formula & system & theory & remark & defect-to-electrode electron transfer (Bader charge analysis) & QTAIM atomic charge of H [e] \\
\hline
H on O's site in a stack of monoclinic HfO2(010) between TiN(001) electrodes with 3.7 more O per nm² & 2.0 Å from the electrode's outer plane at interface 1, at a site bonded to 2 Hf + 1 Ti, 9.4×10¹³ per cm² & GGA-PBEsol & one site in one model & 0.52 & -0.61 \\